Simulation summary

| Formula | Space group | System | Theory | Remark | Result |
|---|---|---|---|---|---|
| W2Ru4IrPt | C2 | C2 order | PBEsol | - | E_f -0.26 eV atom⁻¹ |
| IrCo2Ni intermetallic | No. 139 | - | RPA@PBEsol | doubtful: it includes the strain energy of another functional's geometry | E_f 0.09 eV atom⁻¹ |
| Sn3Sc6Te11Se | Cm | - | PET-OMat-S (machine-learned potential) | doubtful: it includes the strain energy of another functional's geometry | E_f -0.94 eV atom⁻¹ |
| thallium copper indium chloride (TlCu2InCl6) | No. 148 | -1.5% uniaxial strain along [11-20] | evGW0@PBEsol | - | calculated bandgap energy 3.28 eV |
| lithium cadmium indium selenide (LiCd2InSe4) | No. 121 | +3% biaxial strain in the (001) plane, other dimensions held | vdW-DF | - | hole conductivity effective mass (directional harmonic mean) 0.367 m_0 |
| Ti3Nb3Ge4 | Amm2 | - | SevenNet-l3i5 (machine-learned potential) | - | volume per atom 16.7 Å³ per atom |
| Pb7SnSe8 | Fm-3m | +1% biaxial strain in the (001) plane, other dimensions held | PBEsol | - | strain-induced change in total energy 2.469 meV atom⁻¹; avg. in-plane stress (+ = tension) 1.413 GPa |
| SrCoHgGa2 intermetallic | No. 123 | - | r2SCAN | - | theoretical density 7.558 g/cm³; mean nearest-neighbour distance 2.534 Å; a-axis length 4.590 Å; unit-cell edge length c 5.075 Å; Hg-site bond length averaged over the 2 nearest neighbours 2.538 Å |